Computed values

r²SCAN gives Cs4ZnSe3 (P21/m) a net spin moment of 0.00 μB/atom.
r²SCAN+rVV10 predicts that tetragonal ZnAs2O4 (P42/mbc, tetragonal) has a theoretical band-gap energy of 3.34 eV.